| formula | space group | case | theory | remark | energy of formation [eV] |
|---|---|---|---|---|---|
| Sc4Ru3Pd | P4/mmm, no. 123 | neutral Ru vacancy (VRu) (site 1 of 3), 32-atom cell, from the pure elements | HSE06 | doubtful: it includes the strain energy of another functional's geometry | 2.42 |
| Ca5MgGa2 | Fmmm | neutral Mg vacancy, 32-atom cell, from the pure elements | MACE-MPA-0 (machine-learned potential) | - | 0.48 |